Calculations on BaLaCuTiO6 in P4/mmm, #123 with r²SCAN yield a shear modulus of 95 GPa and a Young's modulus of 238 GPa.
Calculations on CsSe4S5 in P-1 with r²SCAN+rVV10 yield a net magnetic moment of 0.00 μB/atom.
With r²SCAN+rVV10, we obtain for copper(II) tetracyanidoborate in C2/m, #12 (remark: the magnetic order is undecided) a net magnetic moment of 0.05 μB/atom.
With r²SCAN+D4, we obtain for Sb2SeS2 in R-3m, #166 a net magnetic moment of 0.00 μB/atom.
With r²SCAN, we obtain for Ti4Pd20AgAu11In4 in P2/m, #10 a volume of 16.1 Å³/atom.
With r²SCAN+rVV10, we obtain for Cs2GeSe3 in P2_1/c, #14 a volume of 38.0 Å³/atom.
Calculations on the LaB3N (0 0 1) surface in I4/mmm, #139 with r²SCAN yield a work function of 3.42 eV.
Calculations on Cd2TeS in R3m, #160 with r²SCAN+rVV10 yield a bulk modulus of 50 GPa.
With r²SCAN+U, we obtain for MgNiScTaO6 in R3, #146 a bulk modulus of 180 GPa.
Calculations on YNi3P3 in I4/mmm, #139 with r²SCAN yield a density of 5.86 g/cm³, an energy above competing phases of 47 meV/atom, a cohesive energy of 4.90 eV/atom and a states at Fermi level of 0.49 per eV per atom.
With HSE06, we obtain for YScWN4 in Pnma, #62 a calculated band gap of 3.13 eV.
With r²SCAN, we obtain for Rh3PbSn2 in P6/mmm, #191 (nonmagnetic calculation) a density of 10.50 g/cm³, a cohesive energy of 4.67 eV/atom and a states at Fermi level of 0.285 per eV per atom.
Calculations on Zn3Re4Si5O6N10 in Pm, #6 with PBEsol yield a shear modulus of 147 GPa and a Young's modulus of 373 GPa.
With r²SCAN, we obtain for Hf2Ni in I4/mcm, #140 a bulk modulus of 139 GPa.
Calculations on a neutral missing O atom in NiHfO3 in R-3, #148 with r²SCAN+U yield a change of the net moment by a vacancy of 0.00 μB.
With HSE06 with spin-orbit coupling where it matters, at 300 K, we obtain for TmAgSe2 in P-42_1m, #113 (remark: without spin-orbit coupling) a density-of-states mass of the holes in HSE06 of 0.50 mₑ.